DFT results

Within HSE, Al2AsB2P3 [P3m1] is found to have a calculated minimum direct band gap of 1.077 eV.